DFT results

Q: What does PET-OMat-S+D3(BJ) (machine-learned potential) give for neutral antimony on the selenium site (6-fold site) in trigonal Sb2 Se1 (space group P-3m1, no. 164) (36-atom host supercell, Sb-rich regime)?
A: The energy of formation is 0.46 eV.

Task: estimate the PET-OMat-S (machine-learned potential) result for the neutral nickel vacancy (next to 2 Co, 3 Ni and 6 Si) in orthorhombic Co3 Ni3 Si4 (space group Pmm2, no. 25) (30-atom cell, chemical potentials of the pure elements).
Answer: energy of formation 1.46 eV